{"compound": "Nb2O5 glass", "system": "reaction Nb-O + NH3 → Nb-NH2 + H-O of one molecule with one Nb-O bond, at one 3.39 Å bond picked for a low transition state, with the attacked Nb bonded to 5 O, and the leaving O to 2 Nb at angles of 113° and 134° to the bond, with the molecule beside it, before it reacts", "method": "r²SCAN+rVV10", "remark": "a learned potential made the glass; other bonds change too", "Bader charge on Nb at the site of attack [e]": 2.76, "net atomic charge of the leaving O from Bader analysis [e]": -1.08, "Bader effective charge of the N atom originating from the molecule [e]": -1.26, "Bader effective charge of the H atom that undergoes transfer [e]": 0.47}